Within HSE06, the (0001) facet of Al$_2$Ge$_2$Yb (P-3m1, trigonal) (6.7-Å-thick slab) (remark: doubtful) is found to have a calculated electronic band gap of 0.6 eV.
$\mathrm{Br_{Cl}}$ (site 2 of 3) in Cl$_9$Cs$_5$Nb$_2$S$_4$ (Immm, orthorhombic) (site fraction 1/18) was studied in evGW0@r²SCAN, where its calculated maximum gap around the Fermi energy equals 3.911 eV and its calculated HOMO-LUMO energy gap ΔE$_{HL}$ equals 3.911 eV.
Au substituting for Rh in Zr4RhCu3 (R-3m) (1 in 4) was studied in HSE06, where its density of states within about 0.4 eV of the Fermi energy equals 0.700 states/eV per atom.
Al$_2$Hf$_2$Ni$_3$Pd (P3m1, trigonal) was studied in PET-OMat-S (machine-learned potential), where its K$_0$ equals 150 GPa.
Within PBEsol, the (101) facet of eta-trimanganese dinitride (8.2-Å-thick slab) (remark: not the ground state; doubtful: the cells may be in different spin or electronic states, so their differences needn't come from the stated change) is found to have a magnetic moment per atom of 0.1 μB per atom.
Within PET-OMat-S (machine-learned potential), Ag$_4$Cu$_3$Pt (C2/m, monoclinic) is found to have a G$_{Hill}$ of 35.57 GPa, a Young's modulus (Voigt–Reuss–Hill average) of 97.16 GPa, a highest phonon frequency at q = 0 for the cell used in the calculation of 226.8 cm⁻¹, a mixing enthalpy with respect to R-3m Pt$_5$Cu$_3$ and R-3m Ag$_5$Cu$_3$ of -2.698 meV atom⁻¹, a Voigt-Reuss-Hill Poisson ratio ν$_{VRH}$ of 0.366 and a speed of sound (longitudinal, polycrystalline) of 3.901 km/s.
Within PBEsol, $\mathrm{Zn_{i}}^{0}$ in Hg$_3$S$_4$Se$_2$Zn$_3$ (Cm, monoclinic) (supercell size: 36 atoms, reference: pure elements) (remark: doubtful: a label or description may not fit the structure that was computed) is found to have a formation enthalpy of 1.1 eV.
Within HSE06, $\mathrm{V_{Sb}}^{0}$ (site 3 of 4) in Al$_7$As$_3$Sb$_4$ (R3m, rhombohedral) (supercell size: 42 atoms, reference: pure elements) (remark: doubtful: it includes the strain energy of another functional's geometry) is found to have a formation enthalpy of 3.7 eV.
Within vdW-DF2, $\mathrm{Ga_{Zn}}^{0}$ (4-fold site) in Ga$_2$YZn$_2$ (P4/nmm, tetragonal) (30 atoms/cell) is found to have a density of states within about 0.4 eV of the Fermi energy of 0.257 states/eV per atom.
The (110) facet of Cr$_2$N$_2$TiW (P4mm, tetragonal) (8.3-Å-thick slab) was studied in r²SCAN+rVV10, where its E$_{vac}$ − E$_F$ equals 4.0 eV.
The (100) facet of As$_2$Ga$_5$P$_2$Sb (C2, monoclinic) (4.5-Å-thick slab) was studied in HSE06 (remark: doubtful: it includes the strain energy of another functional's geometry), where its surface formation energy equals 1.2 J/m2.
Within optPBE-vdW, the (11-20) facet of Al$_2$GaNi$_4$Y (R-3m, rhombohedral) (6.0-Å-thick slab) (remark: doubtful: it includes the strain energy of another functional's geometry) is found to have a surface formation energy of 1.6 J/m2.
Within PBEsol, Au substituting for In in zinc-blende InAs (F-43m) (1 in 16) is found to have a calculated HOMO-LUMO energy gap ΔE$_{HL}$ of 0.000 eV.
Within r2SCAN, $\mathrm{Ge_{Al}}$ (3-fold site) in Al$_3$C$_3$Y (P6$_3$/mmc, hexagonal) (site fraction 1/24) is found to have a unit-cell parameter a of 3.416 angstrom, a unit-cell edge length c of 17.27 angstrom, an average nearest-neighbor distance at the 3-coordinate dopant site of 1.960 angstrom and a volumetric strain based on volume per atom of -0.126 %.
CaMg5AlIn (C2/c) was studied in PBEsol, where its mass per unit volume equals 2.714 g/cc, its average distance from each atom to its closest neighbor equals 2.963 angstrom and its average nearest-neighbor distance around Al (CN = 9) equals 3.032 angstrom.
Within PBEsol, $\mathrm{Ga_{Sn}}^{0}$ in GaSn$_2$Ti$_6$ (P31m, trigonal) (27 atoms/cell) is found to have a density of states within about 0.4 eV of the Fermi energy of 1.015 states/eV per atom.
The (001) facet of cesium diiodobromide (Pnma, orthorhombic) (4.8-Å-thick slab) was studied in PBEsol, where its IP equals 6.1 eV.
Within TASK, the (001) facet of AgSe$_2$Y (P-42$_1$m, tetragonal) (12.8-Å-thick slab) is found to have a conduction band minimum below the vacuum level of 2.8 eV.
Within HSE06, $\mathrm{Si_{S}}$ in zinc-blende ZnS (site fraction 1/16) (remark: doubtful: it includes the strain energy of another functional's geometry) is found to have an energy of substitution of 5.3 eV.
Within HSEsol, a neutral Cu vacancy in CsCu4Se3 (P4/mmm) (32-atom cell) is found to have a density of states within about 0.4 eV of the Fermi energy of 0.382 states/eV per atom.
$\mathrm{Zr_{Nb}}$ in InNbO$_6$Sr$_2$ (P2$_1$/c, monoclinic) (site fraction 1/4) was studied in SOGGA (remark: doubtful: it includes the strain energy of another functional's geometry), where its energy of substitution equals 1.1 eV.
Within GW (G0W0 from r²SCAN), a neutral As-on-Sb antisite (site 2 of 2) in Ga7As5Sb2 (P1) (28-atom cell) is found to have a calculated maximum gap around the Fermi energy of 0.919 eV and a calculated HOMO-LUMO energy gap ΔE$_{HL}$ of 0.919 eV.
Within PBEsol+DMFT, CrCuTe$_8$Ti$_3$ (R3m, rhombohedral) is found to have a max. long-lived d moment (PM state) of 3.452 μB and a largest unscreened (instantaneous) d-shell local moment of 3.657 μB.
Within PET-OMat-S (machine-learned potential), Co$_2$Ga$_3$V (P4/mmm, tetragonal) is found to have a lowest q = 0 optical phonon frequency ν$_{opt}$ (minus sign if imaginary) of 105.7 cm⁻¹.